First-principles data

Crystal & Space group & Case & Functional & Result \\
\hline
BePt$_{3}$Pd$_{3}$Sb$_{2}$ & No. 189 & - & LDA & crystal density 13.99 g/cc; energy above the lowest-energy combination of other phases 37 meV/atom; D(E$_{F}$) 0.25 per eV per atom \\
SnHf$_{3}$O$_{7}$ & No. 14 & - & r2SCAN & crystal density 9.11 g/cc; energy above the lowest-energy combination of other phases 19 meV/atom; cohesive energy (E$_{coh}$) 7.19 eV per atom \\
Mg5TeSe4 & R-3m & - & r2SCAN & crystal density 4.34 g/cc; cohesive energy (E$_{coh}$) 3.44 eV per atom \\
ThPt3 & P63/mmc & - & r2SCAN & crystal density 18.05 g/cc; energy above the lowest-energy combination of other phases -40 meV/atom; cohesive energy (E$_{coh}$) 6.90 eV per atom; D(E$_{F}$) 0.16 per eV per atom \\
Pb$_{4}$SF$_{6}$ & No. 166 & - & r2SCAN+rVV10 & crystal density 7.85 g/cc; energy above the lowest-energy combination of other phases 27 meV/atom; cohesive energy (E$_{coh}$) 4.11 eV per atom \\
ZnCo$_{2}$Ge$_{2}$ & No. 164 & - & r2SCAN & crystal density 8.27 g/cc; cohesive energy (E$_{coh}$) 3.75 eV per atom; D(E$_{F}$) 0.572 per eV per atom \\
zirconium tungsten molybdate & No. 4 & - & r2SCAN+rVV10 & crystal density 5.91 g/cc; energy above the lowest-energy combination of other phases 95 meV/atom; cohesive energy (E$_{coh}$) 6.48 eV per atom \\
In$_{2}$Cd$_{5}$Mg$_{11}$Se$_{18}$ & No. 1 & nonmagnetic calculation & HSEsol & crystal density 4.26 g/cc \\
Ru$_{2}$Ba$_{5}$O$_{9}$I$_{2}$ & No. 186 & - & r2SCAN+rVV10 & crystal density 5.48 g/cc; energy above the lowest-energy combination of other phases 30 meV/atom; cohesive energy (E$_{coh}$) 5.24 eV per atom \\
ZrSc$_{3}$N$_{4}$ & No. 65 & - & r2SCAN+rVV10 & crystal density 5.11 g/cc; energy above the lowest-energy combination of other phases -1 meV/atom; cohesive energy (E$_{coh}$) 6.97 eV per atom; D(E$_{F}$) 0.15 per eV per atom \\
NaPaO3 & R3c & - & r2SCAN & crystal density 6.81 g/cc; cohesive energy (E$_{coh}$) 6.50 eV per atom \\
Fe3Ir13 & Amm2 & - & r2SCAN & crystal density 19.90 g/cc; energy above the lowest-energy combination of other phases 29 meV/atom; cohesive energy (E$_{coh}$) 6.73 eV per atom; D(E$_{F}$) 0.80 per eV per atom \\
Nb$_{36}$O$_{37}$ & No. 65 & - & r2SCAN & crystal density 7.22 g/cc; energy above the lowest-energy combination of other phases 27 meV/atom; cohesive energy (E$_{coh}$) 6.83 eV per atom; D(E$_{F}$) 0.37 per eV per atom \\
Nb3Cu2Pb2 & Cmmm & - & r2SCAN & crystal density 9.61 g/cc; cohesive energy (E$_{coh}$) 4.58 eV per atom; D(E$_{F}$) 0.583 per eV per atom \\
TcRe$_{3}$C$_{2}$ & No. 194 & - & r2SCAN & crystal density 16.45 g/cc; energy above the lowest-energy combination of other phases -4 meV/atom; cohesive energy (E$_{coh}$) 7.44 eV per atom; D(E$_{F}$) 0.26 per eV per atom \\
HfFe6Ga6 & Immm & - & r2SCAN & crystal density 8.60 g/cc; energy above the lowest-energy combination of other phases -34 meV/atom; cohesive energy (E$_{coh}$) 4.20 eV per atom; D(E$_{F}$) 0.37 per eV per atom \\
Ga$_{2}$PtCs & No. 166 & - & r2SCAN & crystal density 7.02 g/cc; energy above the lowest-energy combination of other phases -20 meV/atom; cohesive energy (E$_{coh}$) 3.50 eV per atom; D(E$_{F}$) 0.29 per eV per atom \\
yttrium sesquitelluride & No. 206 & - & r2SCAN+rVV10 & crystal density 5.23 g/cc; energy above the lowest-energy combination of other phases 58 meV/atom; cohesive energy (E$_{coh}$) 4.87 eV per atom \\
La$_{3}$Si$_{6}$N$_{11}$ & No. 100 & - & r2SCAN & crystal density 4.87 g/cc; energy above the lowest-energy combination of other phases -29 meV/atom; cohesive energy (E$_{coh}$) 6.15 eV per atom \\
Zr$_{6}$PaGdO$_{16}$ & No. 1 & - & r2SCAN & crystal density 6.67 g/cc; energy above the lowest-energy combination of other phases 44 meV/atom; cohesive energy (E$_{coh}$) 7.50 eV per atom \\
SnSc$_{2}$Te & No. 129 & - & r2SCAN & crystal density 5.42 g/cc; energy above the lowest-energy combination of other phases 90 meV/atom; cohesive energy (E$_{coh}$) 4.35 eV per atom; D(E$_{F}$) 0.31 per eV per atom \\
FeMoSi & No. 62 & - & r2SCAN+rVV10 & crystal density 7.68 g/cc; energy above the lowest-energy combination of other phases 40 meV/atom; cohesive energy (E$_{coh}$) 5.56 eV per atom; D(E$_{F}$) 0.51 per eV per atom \\
Co$_{27}$Mn$_{26}$Y & No. 221 & - & r2SCAN & crystal density 8.16 g/cc; energy above the lowest-energy combination of other phases 99 meV/atom; cohesive energy (E$_{coh}$) 4.08 eV per atom; D(E$_{F}$) 0.78 per eV per atom \\
SnGe$_{2}$As$_{3}$ & No. 12 & - & r2SCAN+rVV10 & crystal density 5.35 g/cc; energy above the lowest-energy combination of other phases 12 meV/atom; cohesive energy (E$_{coh}$) 3.52 eV per atom \\
TiBa$_{4}$O$_{6}$ & No. 139 & - & r2SCAN & crystal density 5.97 g/cc; energy above the lowest-energy combination of other phases 17 meV/atom; cohesive energy (E$_{coh}$) 5.80 eV per atom \\
Ti$_{8}$Hf$_{4}$Pd$_{3}$AgS$_{24}$ & No. 162 & - & r2SCAN & crystal density 4.89 g/cc; energy above the lowest-energy combination of other phases 40 meV/atom; cohesive energy (E$_{coh}$) 5.15 eV per atom; D(E$_{F}$) 0.26 per eV per atom \\
Ga$_{2}$InScN$_{4}$ & No. 7 & - & r2SCAN & crystal density 5.65 g/cc; energy above the lowest-energy combination of other phases 106 meV/atom; cohesive energy (E$_{coh}$) 4.70 eV per atom \\
La2Ir2O7 & Imma & - & r2SCAN & crystal density 8.99 g/cc; energy above the lowest-energy combination of other phases 41 meV/atom; cohesive energy (E$_{coh}$) 6.00 eV per atom; D(E$_{F}$) 0.31 per eV per atom \\
TbCsTeCl$_{2}$ & No. 62 & - & HSEsol & crystal density 4.77 g/cc; energy above the lowest-energy combination of other phases 26 meV/atom \\
Mo$_{8}$CuY$_{7}$Ba$_{16}$O$_{48}$ & No. 107 & - & r2SCAN+U & crystal density 6.20 g/cc; energy above the lowest-energy combination of other phases 9 meV/atom \\
Pd$_{7}$NaO$_{12}$ & No. 204 & - & r2SCAN & crystal density 7.39 g/cc; energy above the lowest-energy combination of other phases 61 meV/atom; cohesive energy (E$_{coh}$) 3.76 eV per atom; D(E$_{F}$) 0.26 per eV per atom \\
V$_{2}$Ni$_{9}$O$_{12}$ & No. 12 & - & r2SCAN+U & crystal density 6.23 g/cc; energy above the lowest-energy combination of other phases 34 meV/atom \\